Relaxed structures from a DFT study of these cases:
- C on O's site with added H near the interface of amorphous SiO2 on amorphous InGaZnO4
- C on O's site near the interface of amorphous SiO2 on amorphous InGaZnO4

They can include metastable forms and reference structures, such as a clean host or a free molecule. Learned potentials proposed many of the starting structures, and made any amorphous part.

A periodic cell (CGa20In20O149Si35Zn20, charge +2), relaxed in r2SCAN:
245
Lattice="11 0 0 0 11 0 0 0 26.3236" pbc="T T T"
O 6.882 4.559 0.029
O 7.631 9.981 0.148
Si 9.33 10.109 0.097
O 4.705 10.29 0.172
O 6.707 1.905 0.381
O 9.754 0.572 0.499
O 1.553 7.47 0.534
Zn 8.832 2.176 0.602
O 4.633 3.772 0.57
Zn 0.456 5.785 0.582
Ga 6.29 0.169 0.72
O 2.131 2.505 0.737
O 2.039 10.408 0.828
In 5.418 5.818 0.944
O 9.556 6.027 1.019
O 6.656 7.496 1.173
O 10.014 9.046 1.151
In 8.658 7.593 1.913
Ga 0.93 8.759 1.879
Zn 3.03 3.879 1.956
In 1.892 1.011 2.204
O 9.097 3.224 2.203
O 1.097 4.746 2.203
O 6.098 10.826 2.496
Zn 4.63 9.415 2.618
O 4.336 5.421 2.701
O 2.719 8.475 2.823
Ga 10.731 3.625 2.884
O 10.98 7.51 3.098
O 6.063 2.873 3.19
O 0.743 10.269 3.175
O 3.525 10.951 3.314
O 0.531 2.062 3.418
O 3.209 2.56 3.443
Zn 7.91 2.48 3.489
Zn 3.699 7.025 3.72
O 8.202 8.558 3.708
Ga 5.596 4.536 3.796
O 7.057 5.656 3.939
Zn 0.851 5.94 3.866
Zn 7.434 10.304 3.853
In 5.057 1.234 3.982
Ga 2.282 9.84 4.143
O 5.16 8.272 4.198
O 8.598 0.826 4.262
O 10.401 4.563 4.517
In 10.681 0.606 4.683
Zn 6.857 7.436 4.833
In 10.012 8.185 4.821
O 2.453 6.176 4.947
Ga 2.577 2.225 5.149
O 6.191 10.935 5.277
O 1.799 0.575 5.432
In 8.443 4.957 5.386
O 4.824 4.614 5.476
O 7.342 3.162 5.626
O 2.692 9.03 5.714
O 10.592 9.849 5.822
O 4.29 1.926 5.936
O 8.657 6.966 5.915
Zn 5.053 9.367 5.897
Ga 3.183 4.972 6.243
O 0.26 7.018 6.162
O 10.143 1.87 6.325
O 1.909 3.575 6.268
Zn 10.91 3.658 6.298
In 7.943 1.209 6.365
Ga 1.981 7.525 6.51
Ga 5.684 3.489 6.732
O 6.213 7.946 6.836
O 9.48 4.756 7.327
In 2.038 10.496 7.261
O 3.202 6.405 7.425
Ga 10.035 6.625 7.521
O 8.134 10.47 7.52
Ga 4.561 0.979 7.636
O 4.287 10.161 7.552
O 6.185 1.827 7.653
O 6.586 4.888 7.716
Zn 10.015 9.848 7.682
O 4.055 3.925 7.949
Ga 7.519 8.75 7.859
Zn 5.374 6.56 7.985
O 1.687 8.59 8.211
O 2.831 1.261 8.322
Zn 10.439 1.66 8.316
O 9.228 8.103 8.346
O 8.549 2.15 8.488
Ga 2.484 3.054 8.513
O 0.368 10.976 8.468
Ga 8.026 3.985 8.573
O 0.645 3.223 8.755
O 0.412 6.139 8.815
Ga 6.923 1.375 9.446
In 2.332 6.92 9.422
O 4.43 7.6 9.433
O 6.833 8.98 9.578
O 5.136 0.664 9.73
Ga 10.86 4.624 9.668
In 4.781 9.6 9.671
Zn 4.992 4.166 9.828
Zn 0.971 9.568 9.919
O 6.748 3.231 9.955
O 9.018 4.791 9.971
O 3.226 3.088 10.325
O 6.282 5.903 10.528
O 3.522 5.649 10.7
O 2.852 10.082 10.698
O 10.297 10.121 10.753
In 3.187 1.109 10.855
In 8.393 9.346 10.854
O 7.77 0.583 10.974
Ga 7.975 5.782 11.168
Ga 4.879 6.852 11.2
O 1.409 7.941 11.152
O 9.903 2.424 11.312
O 0.684 4.886 11.324
O 9.008 7.235 11.587
Ga 10.535 0.714 11.651
In 7.898 2.675 11.736
Zn 2.554 4.284 11.685
O 1.277 1.282 11.883
O 4.714 8.557 12.012
O 5.788 2.485 12.271
In 0.132 6.794 12.313
Zn 10.884 3.59 12.552
O 7.761 4.67 12.681
In 2.639 8.982 12.668
O 7.449 9.228 12.8
O 3.651 1.143 12.98
O 4.885 5.952 13.142
Zn 7.871 0.147 13.229
O 9.848 10.883 13.27
Si 5.14 1.562 13.49
Zn 8.378 7.727 13.54
Ga 5.607 9.313 13.502
O 5.956 0.158 13.633
In 5.945 4.164 13.602
O 2.83 4.372 13.592
O 10.495 5.259 13.628
O 2.379 7.028 13.574
O 10.352 8.23 13.652
O 8.264 1.998 13.821
Si 3.394 5.835 13.864
O 1.228 10.12 13.88
In 1.762 1.269 13.97
O 10.938 2.394 14.05
Si 10.657 9.738 14.129
O 3.864 9.514 14.468
C 8.092 6.123 14.647
O 5.239 2.608 14.72
Si 9.511 2.297 14.828
O 6.019 8.051 14.776
Si 9.697 5.198 15.024
O 6.97 5.657 15.174
O 9.228 3.746 15.493
O 4.149 5.963 15.53
Si 5.727 6.78 15.612
O 10.07 9.79 15.649
O 2.275 1.975 15.771
O 9.681 1.307 16.07
Si 3.914 9.788 16.082
O 10.514 5.921 16.205
O 5.245 10.658 16.352
O 2.625 10.56 16.661
O 7.768 10.686 16.709
Si 9.375 10.847 16.666
O 1.909 5.037 16.932
Si 3.499 5.209 17.048
O 4.051 8.448 16.998
Si 2.431 1.126 17.11
O 4.431 3.925 17.071
O 6.047 6.869 17.171
Si 6.379 0.236 17.334
O 6.242 1.855 17.382
Si 0.439 5.581 17.487
O 3.703 1.609 18.009
Si 4.938 2.641 17.953
O 1.154 1.234 18.078
Si 4.832 7.522 18.076
O 9.996 10.712 18.139
O 3.855 6.226 18.246
O 0.68 6.99 18.232
O 10.685 4.517 18.441
O 6.215 10.689 18.85
Si 10.91 0.768 18.972
O 9.995 2.073 19.284
O 5.52 8.209 19.347
O 5.354 3.225 19.401
Si 10.339 3.582 19.738
Si 1.135 7.396 19.723
O 2.576 8.158 19.693
Si 5.69 9.718 20.013
O 0.427 0.054 20.314
O 3.089 4.072 20.362
O 0.096 8.422 20.421
O 4.189 10.047 20.524
O 1.274 6.042 20.578
O 0.648 3.503 20.672
Si 4.667 3.939 20.668
O 9.125 4.166 20.662
O 5.199 5.458 20.882
Si 3.223 8.854 21.025
Si 1.746 4.588 21.088
Si 0.513 9.76 21.266
O 6.617 9.793 21.318
O 2.014 9.521 21.845
O 3.983 7.691 21.864
O 4.921 3.081 22.007
Si 4.977 6.445 22.149
Si 8.804 3.995 22.249
O 7.507 3.063 22.475
O 6.44 7.011 22.478
O 10.602 9.993 22.546
O 1.945 4.71 22.676
Si 6.611 10.403 22.85
O 5.967 0.888 22.866
O 8.852 8.09 22.87
Si 6.071 2.486 22.978
O 10.128 3.44 22.992
O 8.518 5.44 22.987
Si 7.838 6.902 23.24
O 8.172 10.632 23.225
O 4.376 5.553 23.384
Si 9.344 9.549 23.411
Si 2.914 5.038 23.916
O 5.903 9.426 23.903
O 5.775 2.958 24.503
Si 10.542 3.434 24.567
O 2.349 6.322 24.744
O 0.707 2.341 24.819
O 2.947 3.667 24.792
O 7.58 6.931 24.854
O 9.753 9.513 24.968
O 2.827 9.069 25.1
O 2.964 0.899 25.161
O 10.886 4.921 25.174
O 9.104 3.17 25.316
Si 2.214 2.349 25.439
In 8.705 5.272 25.658
Si 2.749 7.554 25.722
In 6.175 8.452 25.655
Si 3.122 10.453 25.932
Si 5.938 3.235 26.087
O 4.306 7.27 26.2

A periodic cell (CGa20In20O149Si35Zn20, charge +3, net moment 1 μB), relaxed in r2SCAN:
245
Lattice="11 0 0 0 11 0 0 0 26.3236" pbc="T T T"
O 6.878 4.539 0.042
O 7.62 9.964 0.14
Si 9.321 10.106 0.104
O 4.646 10.253 0.262
O 6.678 1.888 0.374
O 1.552 7.439 0.547
O 9.724 0.556 0.579
Zn 8.803 2.169 0.623
O 4.619 3.768 0.577
Zn 0.448 5.76 0.572
Ga 6.279 0.148 0.702
O 2.117 2.48 0.729
O 1.963 10.363 0.809
In 5.418 5.805 0.939
O 9.547 5.993 1.034
O 10.002 9.017 1.137
O 6.641 7.493 1.187
Zn 3.016 3.856 1.94
In 8.649 7.571 1.91
Ga 0.907 8.752 1.852
In 1.812 0.989 2.169
O 9.063 3.197 2.244
O 1.083 4.719 2.203
Zn 4.564 9.44 2.485
O 6.095 10.833 2.489
O 4.345 5.428 2.709
O 2.734 8.477 2.812
Ga 10.706 3.618 2.894
O 10.985 7.505 3.099
O 6.057 2.865 3.207
O 0.719 10.243 3.178
O 3.473 10.955 3.232
O 0.483 2.034 3.411
O 3.185 2.566 3.443
Zn 7.898 2.465 3.548
Zn 3.673 7.017 3.684
O 8.207 8.555 3.708
Ga 5.598 4.535 3.801
Zn 0.85 5.929 3.846
In 5 1.223 3.897
Zn 7.388 10.273 3.876
O 7.06 5.659 3.951
Ga 2.274 9.847 4.138
O 5.17 8.271 4.194
O 8.525 0.793 4.378
O 10.404 4.561 4.532
In 10.673 0.585 4.69
In 10.014 8.194 4.817
O 2.45 6.177 4.931
Zn 6.87 7.427 4.853
Ga 2.603 2.214 5.155
O 5.95 10.688 5.182
O 1.834 0.549 5.4
In 8.454 4.985 5.407
O 4.836 4.611 5.48
O 7.37 3.173 5.623
O 2.736 8.989 5.699
O 10.721 9.821 5.828
O 4.343 1.902 5.893
O 8.627 7.006 5.925
Zn 4.881 9.197 5.938
Ga 3.201 4.994 6.233
O 0.222 7.006 6.165
O 10.232 1.884 6.348
O 1.953 3.559 6.289
Zn 10.95 3.701 6.323
In 8.107 1.348 6.478
Ga 1.934 7.514 6.522
Ga 5.694 3.486 6.734
O 6.184 7.908 6.866
In 2.009 10.491 7.248
O 9.499 4.78 7.333
O 8.193 10.437 7.279
O 3.033 6.341 7.458
Ga 4.568 0.957 7.594
O 6.222 1.776 7.633
Ga 10.031 6.649 7.562
O 4.285 10.136 7.557
O 6.666 4.881 7.678
Zn 10.043 9.835 7.664
Ga 7.51 8.811 7.787
O 4.111 3.877 7.939
O 2.823 1.256 8.23
O 1.668 8.604 8.202
Zn 5.706 6.552 8.282
Zn 10.488 1.684 8.387
Ga 2.485 3.046 8.439
O 9.195 8.135 8.357
O 8.578 2.166 8.515
O 0.357 10.982 8.483
Ga 8.054 3.997 8.589
O 0.651 3.27 8.718
O 0.369 6.199 8.879
In 2.352 6.909 9.421
O 4.421 7.61 9.43
Ga 6.85 1.402 9.483
O 6.835 9.131 9.496
O 5.074 0.696 9.714
Ga 10.883 4.644 9.687
In 4.758 9.611 9.691
Zn 4.907 4.074 9.83
O 6.713 3.272 9.935
Zn 0.962 9.55 9.929
O 9.038 4.778 9.99
O 3.152 3.066 10.286
O 6.399 6.141 10.372
O 3.63 5.581 10.664
O 2.833 10.089 10.7
In 8.392 9.331 10.827
O 10.291 10.125 10.754
In 3.153 1.111 10.875
O 7.743 0.617 10.958
O 1.445 7.924 11.148
Ga 8.011 5.822 11.152
Ga 4.912 6.854 11.203
O 9.909 2.422 11.296
O 0.72 4.885 11.335
O 9.05 7.261 11.585
Ga 10.533 0.712 11.664
In 7.903 2.699 11.726
Zn 2.582 4.282 11.685
O 1.266 1.293 11.904
O 4.724 8.577 11.991
O 5.774 2.505 12.255
In 0.157 6.799 12.324
Zn 10.896 3.581 12.546
O 7.713 4.688 12.611
In 2.648 8.994 12.679
O 7.455 9.235 12.769
O 3.646 1.157 12.982
O 4.927 5.976 13.104
Zn 7.874 0.157 13.214
O 9.846 10.885 13.273
Si 5.142 1.572 13.476
Zn 8.403 7.76 13.548
Ga 5.614 9.328 13.49
O 5.961 0.169 13.604
In 5.956 4.168 13.619
O 2.899 4.38 13.579
O 10.476 5.257 13.608
O 2.408 7.028 13.557
O 10.379 8.237 13.658
O 8.263 2.016 13.797
Si 3.441 5.853 13.853
O 1.234 10.134 13.883
In 1.762 1.277 13.994
O 10.932 2.401 14.056
Si 10.664 9.747 14.138
O 3.876 9.525 14.462
O 5.262 2.604 14.718
C 8.122 6.17 14.681
Si 9.499 2.307 14.825
O 6.037 8.073 14.76
Si 9.712 5.206 15.027
O 6.998 5.694 15.18
O 9.206 3.76 15.476
O 4.187 5.98 15.51
Si 5.748 6.816 15.619
O 10.065 9.799 15.649
O 2.288 2.013 15.773
O 9.651 1.312 16.063
Si 3.925 9.808 16.08
O 10.556 5.908 16.194
O 5.26 10.67 16.347
O 2.636 10.592 16.642
O 7.771 10.673 16.747
Si 9.374 10.852 16.676
O 1.938 5.035 16.928
Si 3.525 5.214 17.044
O 4.053 8.464 16.993
Si 2.444 1.155 17.11
O 4.47 3.94 17.055
O 6.066 6.911 17.174
Si 6.381 0.24 17.354
O 6.26 1.861 17.391
Si 0.467 5.571 17.491
O 3.718 1.633 18.006
Si 4.959 2.658 17.953
O 1.165 1.26 18.072
Si 4.836 7.545 18.078
O 10.024 10.719 18.134
O 3.875 6.237 18.235
O 0.697 6.98 18.235
O 10.706 4.506 18.438
O 6.184 10.705 18.87
Si 10.931 0.775 18.972
O 10.003 2.07 19.289
O 5.363 3.252 19.4
O 5.509 8.224 19.359
Si 10.349 3.578 19.739
Si 1.127 7.394 19.733
O 2.574 8.143 19.716
Si 5.667 9.729 20.034
O 0.464 0.056 20.304
O 3.093 4.111 20.349
O 0.084 8.43 20.41
O 1.243 6.044 20.601
O 4.166 10.047 20.551
O 0.656 3.497 20.676
Si 4.667 3.959 20.666
O 9.134 4.166 20.661
O 5.214 5.471 20.902
Si 1.744 4.593 21.088
Si 3.209 8.845 21.051
Si 0.505 9.763 21.261
O 6.593 9.794 21.343
O 3.978 7.689 21.894
O 1.991 9.499 21.869
O 4.903 3.089 22.002
Si 8.798 3.991 22.242
Si 4.977 6.448 22.172
O 7.491 3.073 22.469
O 6.434 7.025 22.522
O 10.566 10.023 22.517
O 1.951 4.695 22.678
O 5.947 0.899 22.875
O 8.855 8.094 22.899
Si 6.583 10.411 22.87
Si 6.056 2.497 22.97
O 10.11 3.419 22.998
O 8.521 5.437 22.991
Si 7.848 6.898 23.252
O 8.141 10.629 23.256
O 4.378 5.545 23.403
Si 9.336 9.568 23.413
Si 2.919 5.008 23.918
O 5.857 9.462 23.945
O 5.762 2.972 24.499
Si 10.528 3.402 24.568
O 0.695 2.308 24.815
O 2.947 3.626 24.784
O 2.344 6.273 24.772
O 7.594 6.917 24.871
O 9.772 9.562 24.967
O 2.816 9.032 25.103
O 2.951 0.86 25.175
O 10.873 4.89 25.179
O 9.097 3.138 25.331
Si 2.203 2.317 25.427
In 6.182 8.418 25.642
In 8.703 5.245 25.658
Si 2.744 7.519 25.728
Si 3.083 10.413 25.94
Si 5.921 3.226 26.083
O 4.305 7.254 26.208

A periodic cell (CGa20In20O149Si35Zn20, charge +3, net moment 1 μB), relaxed in r2SCAN:
245
Lattice="11 0 0 0 11 0 0 0 26.3236" pbc="T T T"
O 6.868 4.537 0.025
O 7.62 9.972 0.149
Si 9.32 10.105 0.113
O 4.624 10.25 0.287
O 6.683 1.892 0.4
O 1.548 7.442 0.531
O 9.739 0.551 0.59
Zn 8.796 2.151 0.641
O 4.617 3.771 0.603
Zn 0.461 5.762 0.557
Ga 6.269 0.149 0.692
O 2.106 2.493 0.717
O 1.927 10.366 0.779
In 5.419 5.805 0.937
O 9.562 5.974 1.047
O 9.995 9.011 1.14
O 6.672 7.469 1.189
Ga 0.883 8.762 1.83
Zn 2.989 3.881 1.924
In 8.671 7.553 1.93
In 1.748 1.004 2.127
O 9.038 3.22 2.233
O 1.072 4.748 2.209
Zn 4.51 9.483 2.425
O 6.068 10.874 2.477
O 4.311 5.469 2.692
O 2.661 8.507 2.792
Ga 10.674 3.664 2.88
O 10.934 7.522 3.094
O 0.664 10.279 3.146
O 6.028 2.919 3.185
O 3.427 10.989 3.175
O 0.462 2.081 3.395
O 3.158 2.598 3.408
Zn 7.862 2.518 3.541
Zn 3.618 7.052 3.647
O 8.186 8.598 3.695
In 4.949 1.272 3.837
Ga 5.564 4.582 3.782
O 7.032 5.709 3.924
Zn 0.812 5.957 3.856
Zn 7.351 10.315 3.858
O 5.112 8.33 4.101
Ga 2.227 9.899 4.102
O 8.497 0.833 4.351
O 10.349 4.605 4.515
In 10.638 0.625 4.654
Zn 6.817 7.486 4.775
In 9.994 8.246 4.811
O 2.42 6.218 4.93
Ga 2.54 2.262 5.107
O 5.899 10.751 5.145
O 1.805 0.579 5.342
In 8.408 5.053 5.398
O 4.799 4.671 5.454
O 7.342 3.225 5.599
O 2.707 9.033 5.649
O 4.295 1.967 5.83
Zn 4.823 9.258 5.843
O 10.743 9.865 5.814
O 8.599 7.08 5.935
O 0.219 7.052 6.145
O 1.877 3.613 6.214
Ga 3.154 5 6.225
O 10.218 1.894 6.332
Zn 10.888 3.724 6.302
In 8.082 1.381 6.443
Ga 1.947 7.55 6.483
Ga 5.644 3.515 6.683
O 6.101 7.935 6.738
O 8.148 10.42 7.169
In 1.907 10.519 7.194
O 9.451 4.84 7.311
O 3.169 6.435 7.407
Ga 4.487 0.977 7.491
Ga 10.018 6.699 7.534
O 4.242 10.155 7.488
O 6.148 1.797 7.551
O 6.553 4.939 7.65
Zn 9.991 9.873 7.616
Ga 7.472 8.766 7.675
O 4.019 3.923 7.892
Zn 5.331 6.576 7.986
O 2.748 1.275 8.101
O 1.659 8.633 8.163
O 9.173 8.182 8.336
Zn 10.43 1.715 8.398
O 8.524 2.253 8.42
Ga 2.452 3.031 8.47
O 0.285 10.99 8.496
Ga 7.97 4.07 8.553
O 0.619 3.285 8.732
O 0.384 6.197 8.801
Ga 6.72 1.497 9.363
In 2.311 6.972 9.399
O 4.407 7.61 9.45
O 6.79 9.149 9.367
Ga 10.818 4.687 9.643
In 4.719 9.627 9.586
O 4.99 0.72 9.654
Zn 4.893 4.187 9.8
O 6.647 3.308 9.888
O 8.983 4.78 9.959
Zn 0.965 9.623 9.966
O 3.183 3.029 10.258
O 3.512 5.595 10.613
O 6.303 5.992 10.551
In 8.366 9.69 10.559
O 7.683 0.708 10.712
O 2.863 10.096 10.719
O 10.335 10.221 10.881
In 3.234 1.104 10.989
O 1.404 7.96 11.111
Ga 7.978 5.771 11.204
Ga 4.835 6.791 11.241
O 0.577 4.906 11.327
O 9.885 2.356 11.377
Zn 2.432 4.272 11.531
O 9.081 7.16 11.609
In 7.859 2.63 11.689
Ga 10.681 0.75 11.884
O 1.373 1.454 12.019
O 4.732 8.486 12.051
O 5.82 2.46 12.299
In 0.183 6.805 12.367
O 7.454 9.487 12.458
Zn 10.663 3.686 12.557
O 7.75 4.57 12.61
In 2.684 8.867 12.713
O 3.728 1.113 13.095
O 4.688 5.761 13.191
Zn 8.507 8.085 13.204
Zn 7.982 0.139 13.441
O 2.235 6.804 13.414
Ga 5.698 9.34 13.425
O 9.95 10.879 13.443
Si 5.23 1.565 13.546
O 2.578 4.142 13.458
O 6.043 0.163 13.742
In 6.019 4.213 13.686
O 10.322 5.324 13.674
O 10.334 8.203 13.759
O 1.34 9.948 13.847
O 8.305 1.998 13.875
Si 3.193 5.599 13.943
In 2.014 2.027 13.999
O 10.932 2.508 14.083
Si 10.807 9.696 14.228
O 6.837 8.171 14.479
O 4.111 9.257 14.515
O 5.271 2.635 14.752
Si 9.539 2.301 14.899
Si 9.922 5.145 15.21
O 7.162 5.629 15.322
O 3.507 5.633 15.534
C 8.347 6.146 15.546
O 9.236 3.748 15.583
Si 7.04 7.346 15.799
O 10.249 9.76 15.761
O 2.261 2.283 15.951
O 9.734 1.283 16.115
Si 4.011 9.789 16.071
O 0.066 5.626 16.193
O 5.409 10.54 16.374
O 2.764 10.758 16.357
Si 9.502 10.815 16.739
O 7.893 10.583 16.769
Si 2.522 1.204 17.098
O 4.627 3.862 17.091
Si 3.581 5.079 17.066
O 6.32 7.52 17.149
O 3.937 8.566 17.134
Si 6.494 0.158 17.392
O 6.371 1.776 17.431
O 2.094 4.77 17.621
Si 0.618 5.428 17.706
O 3.828 1.548 18.007
Si 5.065 2.588 17.988
Si 4.899 7.635 18.021
O 1.276 1.121 18.105
O 4.244 6.184 18.06
O 10.093 10.675 18.217
O 0.675 6.934 18.295
O 10.585 4.503 18.532
O 6.281 10.623 18.903
Si 0.031 0.723 19.029
O 10.089 2.01 19.321
O 5.496 8.18 19.412
O 5.419 3.145 19.466
O 2.601 8.087 19.737
Si 10.346 3.522 19.809
Si 1.141 7.369 19.776
Si 5.697 9.68 20.067
O 0.554 0.033 20.378
O 3.134 4.083 20.385
O 0.113 8.414 20.459
O 1.263 6.014 20.636
O 4.194 10.018 20.572
O 0.677 3.478 20.713
Si 4.703 3.896 20.696
O 9.102 4.062 20.712
O 5.281 5.397 20.935
Si 1.78 4.564 21.111
Si 3.255 8.793 21.062
Si 0.564 9.73 21.319
O 6.616 9.746 21.379
O 4.024 7.636 21.899
O 2.046 9.43 21.913
O 4.892 3.035 22.047
Si 5.026 6.4 22.18
Si 8.789 3.94 22.296
O 6.475 6.997 22.531
O 7.478 3.043 22.552
O 10.62 10 22.57
O 1.979 4.673 22.7
O 5.957 0.854 22.908
O 8.896 8.068 22.906
Si 6.607 10.376 22.894
Si 6.04 2.45 23.017
O 10.114 3.373 23.023
O 8.548 5.405 23.018
Si 7.886 6.874 23.264
O 8.169 10.602 23.262
O 4.419 5.517 23.425
Si 9.365 9.543 23.428
Si 2.952 4.997 23.929
O 5.881 9.433 23.974
O 5.721 2.916 24.539
Si 10.542 3.38 24.587
O 0.711 2.286 24.81
O 2.968 3.62 24.8
O 2.373 6.265 24.775
O 7.633 6.906 24.883
O 9.775 9.542 24.988
O 2.822 9.029 25.094
O 2.968 0.858 25.174
O 10.89 4.871 25.184
Si 2.216 2.313 25.421
O 9.113 3.123 25.358
In 8.714 5.223 25.677
Si 2.754 7.519 25.725
In 6.22 8.391 25.657
Si 3.071 10.409 25.934
Si 5.912 3.218 26.107
O 4.311 7.269 26.226

A periodic cell (CGa20In20O149Si35Zn20, charge +4), relaxed in r2SCAN:
245
Lattice="11 0 0 0 11 0 0 0 26.3236" pbc="T T T"
O 6.886 4.542 0.027
O 7.611 9.967 0.142
Si 9.301 10.097 0.094
O 4.68 10.258 0.199
O 6.7 1.891 0.386
O 1.539 7.457 0.533
O 9.715 0.559 0.552
Zn 8.806 2.173 0.621
O 4.633 3.762 0.567
Zn 0.441 5.779 0.565
Ga 6.27 0.153 0.71
O 2.139 2.485 0.731
O 2.012 10.374 0.824
In 5.404 5.804 0.92
O 9.53 6.013 0.998
O 6.603 7.507 1.18
O 9.987 9.039 1.155
Zn 3.027 3.859 1.938
In 8.604 7.58 1.873
Ga 0.931 8.758 1.853
In 1.888 0.993 2.191
O 9.066 3.211 2.225
O 1.078 4.725 2.182
O 6.089 10.805 2.494
Zn 4.621 9.392 2.575
O 4.324 5.41 2.691
O 2.762 8.46 2.819
Ga 10.724 3.612 2.879
O 0.008 7.501 3.081
O 6.042 2.861 3.184
O 0.749 10.239 3.172
O 3.523 10.93 3.305
O 0.487 2.025 3.375
O 3.178 2.541 3.439
Zn 7.883 2.486 3.529
Zn 3.707 7.002 3.722
O 8.194 8.563 3.679
Ga 5.579 4.53 3.784
Zn 0.864 5.922 3.827
Zn 7.425 10.295 3.844
O 7.044 5.647 3.934
In 5.046 1.212 3.965
Ga 2.287 9.817 4.138
O 5.182 8.242 4.228
O 8.579 0.817 4.273
O 10.406 4.544 4.515
In 10.684 0.588 4.671
In 10.012 8.176 4.781
O 2.441 6.169 4.939
Zn 6.871 7.427 4.857
Ga 2.589 2.209 5.158
O 6.189 10.893 5.267
O 1.794 0.56 5.423
In 8.446 4.955 5.378
O 4.813 4.599 5.467
O 7.351 3.15 5.592
O 2.692 9.004 5.715
O 8.602 6.984 5.84
O 10.595 9.833 5.799
O 4.302 1.899 5.916
Zn 5.034 9.32 5.92
O 0.207 7.016 6.159
O 10.15 1.862 6.325
O 1.923 3.551 6.294
Zn 10.919 3.665 6.301
Ga 3.187 4.979 6.253
In 7.952 1.222 6.375
Ga 1.937 7.504 6.495
Ga 5.686 3.497 6.723
O 6.238 7.934 6.881
O 9.49 4.782 7.308
In 2.039 10.483 7.253
O 3.039 6.355 7.452
O 4.304 10.155 7.537
O 8.172 10.496 7.516
Ga 4.556 0.981 7.629
O 6.192 1.825 7.632
Ga 10.065 6.617 7.573
O 6.65 4.884 7.672
Zn 10.04 9.821 7.653
O 4.076 3.888 7.934
Ga 7.535 8.804 7.861
O 1.648 8.608 8.217
O 2.81 1.246 8.277
Zn 10.421 1.655 8.321
Zn 5.694 6.562 8.261
O 9.226 8.103 8.319
Ga 2.457 3.04 8.447
O 8.551 2.177 8.479
O 0.347 10.98 8.473
Ga 8.043 3.996 8.579
O 0.62 3.223 8.734
O 0.394 6.156 8.873
Ga 6.891 1.406 9.428
In 2.352 6.909 9.409
O 4.421 7.615 9.421
O 6.833 9.018 9.575
O 5.098 0.69 9.7
Ga 10.874 4.613 9.69
In 4.77 9.615 9.679
Zn 4.918 4.085 9.813
O 6.72 3.264 9.946
Zn 0.948 9.545 9.915
O 9.033 4.796 9.97
O 3.161 3.073 10.289
O 6.362 6.076 10.382
O 3.6 5.604 10.671
O 2.832 10.089 10.691
O 10.301 10.134 10.767
O 7.741 0.602 10.915
In 3.158 1.112 10.863
In 8.356 9.434 10.886
O 1.425 7.939 11.137
Ga 7.99 5.797 11.153
Ga 4.904 6.863 11.19
O 9.879 2.419 11.328
O 0.7 4.879 11.344
O 9.017 7.244 11.626
Ga 10.538 0.724 11.681
Zn 2.569 4.288 11.676
In 7.868 2.643 11.754
O 1.268 1.31 11.91
O 4.732 8.582 11.995
O 5.754 2.46 12.248
In 0.148 6.803 12.311
Zn 10.877 3.586 12.551
O 7.685 4.662 12.622
In 2.651 9 12.664
O 7.473 9.255 12.844
O 3.645 1.105 12.985
O 4.913 6.002 13.108
O 9.85 10.87 13.288
Zn 7.896 0.123 13.472
Si 5.129 1.546 13.487
O 2.382 7.028 13.542
Zn 8.425 7.746 13.539
Ga 5.604 9.314 13.51
O 5.965 0.157 13.646
In 5.876 4.161 13.559
O 2.915 4.379 13.571
O 10.468 5.269 13.615
O 10.376 8.222 13.688
O 8.269 2.007 13.854
Si 3.424 5.864 13.85
O 1.24 10.125 13.877
In 1.764 1.276 13.996
O 10.938 2.419 14.064
Si 10.678 9.736 14.159
O 3.877 9.492 14.47
O 5.238 2.605 14.705
C 8.088 6.137 14.691
O 6.066 8.052 14.77
Si 9.521 2.324 14.857
Si 9.741 5.217 15.043
O 6.994 5.688 15.183
O 9.228 3.782 15.507
O 4.167 5.981 15.511
Si 5.71 6.819 15.642
O 10.088 9.811 15.67
O 2.275 1.98 15.788
O 9.702 1.329 16.088
Si 3.924 9.788 16.088
O 10.547 5.958 16.203
O 5.253 10.66 16.343
O 2.635 10.558 16.659
O 7.774 10.713 16.662
Si 9.384 10.869 16.688
O 1.913 5.044 16.928
O 4.086 8.431 16.977
Si 2.433 1.123 17.127
O 4.436 3.925 17.055
Si 3.501 5.204 17.057
O 6.062 6.863 17.19
Si 6.388 0.244 17.328
O 6.243 1.861 17.376
Si 0.457 5.606 17.506
O 3.709 1.611 18.014
Si 4.942 2.647 17.954
O 1.151 1.222 18.085
Si 4.84 7.52 18.097
O 3.859 6.226 18.245
O 0.711 7.014 18.237
O 9.975 10.734 18.167
O 10.677 4.55 18.442
O 6.247 10.68 18.836
Si 10.902 0.79 18.993
O 9.992 2.105 19.277
O 5.358 3.243 19.395
O 5.532 8.213 19.356
Si 10.33 3.611 19.741
Si 1.161 7.419 19.733
O 2.606 8.175 19.698
Si 5.713 9.725 20.013
O 0.413 0.088 20.34
O 3.084 4.074 20.343
O 0.121 8.448 20.421
O 4.216 10.066 20.524
O 1.293 6.062 20.586
O 0.638 3.527 20.672
Si 4.66 3.949 20.662
O 9.121 4.197 20.674
O 5.18 5.472 20.884
Si 3.243 8.881 21.033
Si 1.75 4.598 21.08
Si 0.527 9.784 21.275
O 6.643 9.792 21.317
O 2.033 9.557 21.843
O 3.994 7.716 21.882
O 4.908 3.094 22.005
Si 4.973 6.457 22.153
Si 8.797 4 22.253
O 7.495 3.079 22.474
O 6.446 7.005 22.48
O 10.615 9.993 22.56
O 1.952 4.696 22.672
O 5.969 0.893 22.845
Si 6.614 10.41 22.842
O 8.86 8.088 22.889
Si 6.061 2.489 22.963
O 10.111 3.417 22.999
O 8.523 5.432 23.044
Si 7.837 6.908 23.25
O 8.171 10.632 23.242
O 4.374 5.568 23.396
Si 9.35 9.555 23.411
Si 2.919 5.022 23.91
O 5.885 9.446 23.899
O 5.771 2.944 24.499
Si 10.546 3.401 24.56
O 0.714 2.319 24.818
O 2.956 3.646 24.785
O 2.323 6.282 24.761
O 7.565 6.944 24.866
O 9.761 9.535 24.974
O 2.811 9.045 25.093
O 2.962 0.872 25.167
O 10.865 4.9 25.168
O 9.122 3.139 25.346
Si 2.224 2.329 25.429
In 8.69 5.261 25.609
In 6.138 8.443 25.631
Si 2.732 7.53 25.711
Si 3.103 10.424 25.926
Si 5.936 3.221 26.077
O 4.29 7.252 26.187
